[r2SCAN+rVV10] Cr2MnSe6 (space group C2/m, #12), at a temperature of 600 K: cubic forces at classical thermal displacements percent of harmonic = 28, four phonon percent of heat carrying phonons scattering = 12, tunnelling percent of conductivity = 5
[DFT (r2SCAN)] GeLu2O5 (space group C2/c, #15), at a temperature of 300 K: cubic forces at classical thermal displacements percent of harmonic = 15, four phonon percent of heat carrying phonons scattering = 12, tunnelling percent of conductivity = 16